Calculated properties

Within LDA on r2SCAN+rVV10 geometries, a free-standing (110) film of 6 cation layers cut from rutile (P42/mnm) TiO2 (2×1 cell, bare, doped with 2 Ga for Ti and 1 O vacancy per 38 Å² cell, dopants in the outermost cation layer) (remark: not checked against measurements) is found to have a solution energy (taking up β-Ga2O3 and giving off rutile TiO2) of 0.579 eV per Ga and a change on doping in the vacuum-level step (face near the dopants minus far face) of -0.33 eV.
Within r2SCAN+rVV10, a vacuum-separated ZrO2 (100) slab containing 6 cation planes and constructed from the non-centrosymmetric orthorhombic structure (space group Pca2_1) (gallium substituted for zirconium in the outermost cation layer, 2 Ga and 1 oxygen vacancy per 51 Å² (1×2) cell, bare surfaces, polar axis along c) (remark: not checked against measurements; the doped film is only metastable) is found to have a solution energy (taking up β-Ga2O3 and giving off monoclinic ZrO2) of -0.080 eV per Ga and a change on doping in the vacuum-level step (face near the dopants minus far face) of 0.38 eV.